First-principles data

## wurtzite ZnO (P63mc), Mg on Zn's site next to a vacancy of Zn, charge +1, spin 3/2, about Cs symmetry, nucleus: Zn with 4 O at 1.94 to 2.00 Å, 2.0 Å from the atom with the most spin, mean of 2 alike, the lower in isotropic coupling's size of 2 such
PBEsol on HSE06 geometries results
zinc-67 nuclear quadrupole coupling constant (NQCC): 10.7 MHz
spin-up minus spin-down electron count in the atom's Voronoi cell: 0.018 electrons